{"compound": "amorphous Si3N4 with 4.3 NH2 and 4.3 NH per nm²", "system": "reaction NH2* + Hhfac → hfac* + NH3 (Hhfac = hexafluoroacetylacetone (enol)), 1.16 nm² cell", "method": "HSE06-D3(BJ)//r2SCAN+rVV10", "remark": "not checked against measurements; its edge-sharing tetrahedra may be unusually reactive; one patch of a glass that a learned potential made; the slab has a lower form", "reaction energy before product desorption, relative to the separated reactants [eV]": -0.74, "reaction energy to the fully separated products, referenced to the separated reactants [eV]": -0.64, "gaseous product desorption energy [eV]": 0.10}
{"compound": "a-Al2O3 with a surface OH coverage of 7.2 per nm²", "system": "reaction O-H* + AlMe3 → O-AlMe2* + CH4 (AlMe3 = trimethylaluminium) at a full inhibitor layer of (dimethylamino)trimethylsilane (bound by SiMe3(NMe2) + H* → SiC3H9* + C2H7N; 2.7 per nm²), A = 1.11 nm², P = 10 Pa", "method": "transition-state theory on r2SCAN+rVV10", "remark": "not checked against measurements; one patch of a glass that a learned potential made; the slab has a lower form; with estimated vibrations", "log10(net TOF / s⁻¹) at 150 °C, without competing reactions": 1.6, "log10(net TOF / s⁻¹) at 250 °C, without competing reactions": 0.9, "log10(net TOF / s⁻¹) at 350 °C, without competing reactions": 0.4}